DFT results

[r2SCAN+rVV10] Al1 Cs3 Te3 (P2_1/c, #14): G = 6 GPa, Young's modulus (Y) = 15 GPa
[DFT-r2SCAN] Ca6SiO8 (Fm-3m): G = 80 GPa, Young's modulus (Y) = 197 GPa
[r2SCAN+U] CsWF7 (Pa-3): G = 7 GPa, Young's modulus (Y) = 18 GPa
[DFT-r2SCAN] SrCeO3 (Pnma): G = 54 GPa, Young's modulus (Y) = 142 GPa
[DFT-r2SCAN] Bi1 Ga7 O28 Si8 (P1, #1): G = 62 GPa, Young's modulus (Y) = 158 GPa
[DFT-r2SCAN] Al1 Hf4 Si1 (I422, #97): G = 87 GPa, Young's modulus (Y) = 215 GPa
[DFT-r2SCAN] Ag16 Mo1 O32 Si7 Zn8 (P1, #1): G = 15 GPa, Young's modulus (Y) = 44 GPa
[r2SCAN+rVV10] Cs2 Ga1 Li1 P2 (Ibam, #72): G = 18 GPa, Young's modulus (Y) = 43 GPa
[DFT-r2SCAN] Fe1 Si2 Y1 (Cmcm, #63): G = 66 GPa, Young's modulus (Y) = 167 GPa
[r2SCAN+U+rVV10] Li1 Ni2 O4 (Imma, #74): G = 68 GPa, Young's modulus (Y) = 177 GPa
[DFT-r2SCAN] Gd1 Hg1 Ni2 (Pmma, #51): G = 46 GPa, Young's modulus (Y) = 120 GPa
[r2SCAN+rVV10] As1 Br2 Er2 (P-3m1, #164): G = 20 GPa, Young's modulus (Y) = 50 GPa
[r2SCAN+rVV10] skutterudite RhAs3: G = 85 GPa, Young's modulus (Y) = 210 GPa
[DFT-r2SCAN] WSi (P4/nmm): G = 182 GPa, Young's modulus (Y) = 442 GPa
[DFT-r2SCAN] O1 Ti3 Zn2 (P4_132, #213): G = 101 GPa, Young's modulus (Y) = 248 GPa
[DFT-r2SCAN] C2 Ca11 N10 (P4_2/mnm, #136): G = 32 GPa, Young's modulus (Y) = 83 GPa